Simulation summary

GaAs (F-43m) with B on 3.12% of the Ga sites (6.9×10²⁰ cm⁻³), periodic array of neutral dopants, at the undoped r2SCAN lattice, site symmetry -43m
functional: r2SCAN
remark: not checked against measurements
average bond length around B: 2.179 Å
displacement of the B atom from its ideal lattice site: 0.00 Å
avg. NN bond length of the replaced host atom (undoped): 2.454 Å